DFT results

substitutional Mo–V_Al pair diffusion along the Σ3 (112)[1-10] symmetric tilt grain boundary in CsCl-type IrAl
functional: GGA-PBEsol
remark: not checked against measurements; not relaxed in its magnetic state
segregation energy of the defect from the IrAl lattice interior (negative = trapped at the boundary): -0.72 eV